{"formula": "diamond cubic silicon", "sg": "Fd-3m, #227", "case": "F-Pt pair (Fᵢ–Pt_Si), charge 0, spin 1/2, about Cs symmetry, nucleus: Si with 4 Si at 2.35 to 2.37 Å, 3.81 Å from the atom with the most spin, mean of 2 alike", "xc": "DFT-HSE06", "remark": "sensitive to the k-mesh; the isotropic part lacks core polarization", "²⁹Si principal hyperfine coupling constant (smallest in magnitude) [MHz]": -22.6, "middle principal silicon-29 HFC value by magnitude [MHz]": -24.3, "²⁹Si principal hyperfine coupling constant of largest magnitude [MHz]": -34.6}
{"formula": "4H-silicon carbide", "case": "Fe substitutional on Si (Fe_Si), 4H polytype, charge -2, spin 2, on the hexagonal site of Si, about Cs symmetry, nucleus: Si with 4 C at 1.82 to 1.91 Å, 3.07 Å from the atom with the most spin, mean of 3 alike", "xc": "DFT-HSE06", "remark": "sensitive to the k-mesh; the isotropic part lacks core polarization", "²⁹Si principal hyperfine coupling constant (smallest in magnitude) [MHz]": -5.77, "middle principal silicon-29 HFC value by magnitude [MHz]": -6.25, "²⁹Si principal hyperfine coupling constant of largest magnitude [MHz]": -7.55}
{"formula": "quartz (silica)", "sg": "P3₂21, #154", "case": "Ge-B pair (Ge_Si–B_Si), charge 0, spin 1/2, about C1 symmetry, nucleus: Si with 4 O at 1.61 to 1.62 Å, 3.65 Å from the atom with the most spin", "xc": "DFT-HSE06", "remark": "the isotropic part lacks core polarization", "²⁹Si principal hyperfine coupling constant (smallest in magnitude) [MHz]": 0.34, "middle principal silicon-29 HFC value by magnitude [MHz]": 1.22, "²⁹Si principal hyperfine coupling constant of largest magnitude [MHz]": 1.34}
{"formula": "β-silicon nitride", "sg": "P6₃/m, #176", "case": "H-vacancy pair (Hᵢ–V_N), charge +1, spin 1/2, on the N site with 3 Si at a mean 1.73 Å, about Cs symmetry, nucleus: Si with 3 N at 1.71 to 1.73 Å, with the most spin", "xc": "DFT-HSE06", "remark": "this charge is never the stable one; the isotropic part lacks core polarization", "²⁹Si principal hyperfine coupling constant (smallest in magnitude) [MHz]": -302, "middle principal silicon-29 HFC value by magnitude [MHz]": -302, "²⁹Si principal hyperfine coupling constant of largest magnitude [MHz]": -380}